With MACE-MPA-0 (machine-learned potential), we obtain for TiWO5 [Amm2] (-0.8% uniaxial strain along [010]) a V/N of 14 Å^3/atom.

Calculations on MnAu$_2$ [I4/mmm, tetragonal] (+0.8% biaxial strain in the (001) plane) with PBEsol yield a magnetic moment of 1.3 μB per atom. As measured, unstrained MnAu2 (tetragonal, I4/mmm) has a saturation moment per atom of 1.13 μB (in a saturating field, field-induced ferromagnetic state, fields up to 300 kOe, pulsed-field magnetization).